NiAs-type titanium monoantimonide, interstitial O by DFT-r2SCAN => binding energy of a single interstitial O atom 2.17 eV, effective volume of one added oxygen atom 14.3 Å³, change in total cell magnetisation on addition of one oxygen atom 0.00 Bohr magnetons
ScTiCo2Si2 (scandium titanium cobalt silicide) (P21/m) by DFT-r2SCAN => net magnetization 0.01 μ_B/atom
ScZr2Ge3 (scandium zirconium germanide) (Cmcm), (010) surface plane by DFT-r2SCAN => E_surf 1.18 J m⁻²
CsNa3In4Te8 (cesium sodium indium telluride) (P4/mcc) by r²SCAN+rVV10 => heat of formation -0.77 eV atom⁻¹
(10-10) Al2CaSiN4 surface (P3121) by DFT-r2SCAN => E_surf 2.31 J m⁻²
Ru2AlSi (ruthenium aluminum silicide) (Fm-3m) by DFT-r2SCAN => net magnetization 0.00 μ_B/atom
Cs2W2O7 (P-1), (010) surface by r²SCAN+U+rVV10 => ionisation energy 4.87 eV
Ta2FeNiGe2 (tantalum iron nickel germanide) (P21/m) by DFT-r2SCAN => largest local moment 2.40 Bohr magnetons, spontaneous magnetization 0.00 T, Fermi-level spin polarization magnitude 0.00 %, energetic preference for ferromagnetism over the lowest-lying alternative ordering -16 meV per magnetic atom
Zr6Bi6AgS19Cl5 (P21/m) by r²SCAN+rVV10 => modulus of rigidity 12 GPa, tensile modulus 31 GPa
Tl2Nb4O11 (C2/c) by r²SCAN+rVV10 => V/N 12.7 A^3/atom
SnGe4Si (P42/n), (210) surface by r²SCAN+rVV10 => E_surf 0.97 J m⁻²
Tc2AlGe3 (Amm2) by DFT-r2SCAN => net magnetization 0.00 μ_B/atom
SrCa2Ru4Si4 (I4mm) by DFT-r2SCAN => density 5.33 g/cm^3, energy relative to competing phases 14 meV/atom, cohesive energy per atom 5.25 eV atom⁻¹, N(E_F) 0.27 per eV per atom
K3LaAs2 (potassium lanthanum arsenide) (Ibam) by DFT-r2SCAN => density 2.80 g/cm^3, energy relative to competing phases 72 meV/atom, cohesive energy per atom 2.89 eV atom⁻¹
HfO2 (hafnia) (P42/nmc), (102) surface plane by DFT-r2SCAN => ionisation energy 7.21 eV
Na3VS3O12 (R-3) by DFT-HSE06 => computed band gap 3.13 eV